Simulation summary

A (10-10) slab of GaMn3 (P6_3/mmc) (d_slab = 4.4 Å) was studied in PBEsol (remark: not the ground state; doubtful), where its work function equals 4.79 eV. A neutral P vacancy (V_P) (site 5 of 6) in Al7P6As (R3m) (supercell size: 56 atoms) was studied in PBEsol0 (remark: doubtful), where its calculated widest gap near the Fermi level equals 0.705 eV, its net spin moment of the cell equals 0.500 μB and its largest spin moment on one atom equals 0.042 μB. A (110) slab of AlRu4Ta2Ti (P4/mmm) (d_slab = 4.4 Å) was studied in HSE06, where its work function equals 4.58 eV. Zn3AgAu4Sr2 (P-4m2) was studied in TM, where its density of states within about 0.4 eV of the Fermi level equals 0.388 states/eV per atom. A (11-20) slab of ScKSeTe (R3m) (d_slab = 4.1 Å) was studied in LDA, where its calculated band gap equals 1.94 eV. Within revTPSS, Rb3Te2Se (P3) is found to have a mean electron mass of 0.28 electron masses. Al4InAsSb2P2 (Imm2) was studied in r2SCAN, where its energy of formation equals -0.43 eV per atom. A (111) slab of In2Y6C (Fm-3m) (d_slab = 22.4 Å) was studied in HISS (remark: doubtful: it includes the strain energy of another functional's geometry), where its surface energy equals 1.00 J/m². PtTi6Ge2 (P-62m) was studied in LDA, where its density of states within about 0.2 eV of the Fermi level equals 0.982 states/eV per atom. Zr on the Pb site (Zr_Pb) in rocksalt lead(II) selenide (1 of 16 replaced) was studied in PET-OMat-S (machine-learned potential), where its substitution energy equals -0.74 eV. Within r2SCAN, Zn2Cd4Mg2PTe7 (R3m) (intermediate defect pair) (remark: doubtful: the reference from which the result counts may be unsound) is found to have an interaction energy of the pair (negative for attraction) of -0.214 eV. Ga3AlSe2S2Te2 (P1) was studied in r2SCAN (remark: doubtful), where its mean electron mass equals 0.39 electron masses. A 2D form of Mo2WSe3Te3 (Cm) (2-layer stack) was studied in r2SCAN+D3(BJ) (remark: doubtful), where its hole mass (harmonic mean over directions) equals 0.573 m_e. Within r2SCAN, a (101) slab of Ni4Pt4Co5 (I4/m) (d_slab = 10.2 Å) is found to have a density of states within about 0.2 eV of the Fermi level of 0.877 states/eV per atom, a spin polarisation near the Fermi level of -62.35 % and a largest spin moment on one atom of 2.226 μB. Pt2YSrP2 (P-3m1) was studied in HISS, where its density of states within about 0.4 eV of the Fermi level equals 0.183 states/eV per atom. A slab cut parallel to the (110) plane of AgAuYMg (t ≈ 7 Å, outermost Ag atoms replaced with Hg) was studied in PBEsol, where its mean distance to the nearest neighbour equals 2.860 Å, its height between the outermost atoms equals 5.492 Å and its distance from a replaced site to the nearest atom of the rest of the film equals 2.935 Å.